DFT results

formula; case; functional; remark; ¹⁷O NMR quadrupolar coupling parameter C_Q [MHz]
low-density amorphous InGaZnO4 (4.75 g/cm³); "O atom (bonded to 2 Ga and 1 Zn; 3.59 Å from the defect) at an O vacancy holding one H (charge +1; as H on metal; the missing O was bonded to 1 In, 1 Ga and 1 Zn; nearest metals Zn at 1.8 Å, Ga at 2.2 Å, In at 2.2 Å, Ga at 3.2 Å and Zn at 3.7 Å)"; LAK on r2SCAN geometries; "such values missed their lab check; a learned potential made the glass"; 3.89